Simulation summary

| crystal | space group | theory | volume [A^3/atom] |
|---|---|---|---|
| In4AlGaP3As3 | Cm | PET-OMat-S+D3(BJ) (machine-learned potential) | 25.1 |
| ordered AlP0.5Sb0.5 | R3m, no. 160 | MACE-MPA-0 (machine-learned potential) | 24.7 |
| cubic strontium hafnium oxide | Pm-3m, no. 221 | PET-MAD-S 1.6 (machine-learned potential) | 13.9 |
| LiSi2N3 | Cmc21 | PET-OMat-S (machine-learned potential) | 9.9 |
| ScGeSbTe4 | R3m, no. 160 | rev-vdW-DF2 | 29.8 |
| Cs2AgVO4 | Cmc21, no. 36 | PBEsol | 20.1 |
| Ge2BiSbTe5 | Cm, no. 8 | PBE | 33.1 |
| Sc3In2AlN6 | C2/m, no. 12 | PET-MAD-S 1.6 (machine-learned potential) | 11.2 |
| GaTaC2 | R3m, no. 160 | PBE | 13.9 |
| zincblende gallium(III) antimonide | F-43m, no. 216 | r2SCAN | 28.8 |
| ordered GaAl0.5In0.5O3 | R3, no. 146 | PBE | 10.4 |
| ordered Sn0.25Si0.75O2 | C2, no. 5 | rigid-ion Morse (force field) | 14.8 |
| Fe2CuPdN | P4/mmm | PBE | 11.6 |
| ordered Ta0.6Nb0.4 | C2/m, no. 12 | LDA | 17.1 |
| Ba2ZrPbO6 | P4/mmm, no. 123 | r2SCAN | 15.3 |
| Ca2ZrHfO6 | Fm-3m | PET-MAD-S 1.6 (machine-learned potential) | 13.7 |
| ordered Al0.75In0.25Sb0.5As0.5 | Cmm2, no. 35 | r2SCAN | 27.4 |
| Ta2VCN2 | Amm2, no. 38 | MACE-MPA-0 (machine-learned potential) | 11.1 |
| ordered Si0.5Ge1.5N2O | P1, no. 1 | PBE | 13.7 |
| ordered Ga0.5Al0.5N | P3m1, no. 156 | PBE+D3 | 11.0 |
| ordered In0.5Al0.5P0.75As0.25 | Cm, no. 8 | GFN1-xTB (tight binding) | 23.7 |
| TaMoIr2Si2 | Pmc21, no. 26 | PBEsol | 14.3 |
| TiVO4 | Cmmm, no. 65 | PBE | 10.4 |
| MnFe2CoNi2 | P2/m | PBE | 11.7 |